First-principles data

- rhombohedral SnP<sub>3</sub> (tin triphosphide) [R-3m, No. 166], +4.5% uniaxial strain along [0001]: DFT-PBE mean transverse strain -0.908 %
- tetragonal Ag<sub>9</sub>InSnSb [P4mm, No. 99], +2.4% uniaxial strain along [110]: DFT-PBE mean transverse strain -0.811 %
- MgInAlO4 [R3m], +1.2% uniaxial strain along [0001]: DFT-PBEsol mean transverse strain -0.349 %
- tetragonal TiWCr<sub>2</sub>C<sub>2</sub> [P4mm, No. 99], +0.75% uniaxial strain along [110]: DFT-PBEsol mean transverse strain -0.134 %
- rhombohedral ZnCdSn<sub>2</sub>O<sub>6</sub> [R3, No. 146], +3.6% uniaxial strain along [0001]: DFT-PBE mean transverse strain -0.598 %
- GeSi3 [P3m1], +0.8% uniaxial strain along [0001]: DFT-PBE mean transverse strain -0.106 %
- tetragonal In<sub>2</sub>AlAs<sub>3</sub> [I-4m2, No. 119], -3% uniaxial strain along [110]: DFT (r2SCAN) mean transverse strain 1.070 %
- WC-type niobium nitride, +1% uniaxial strain along [1-100]: DFT-PBEsol mean transverse strain -0.225 %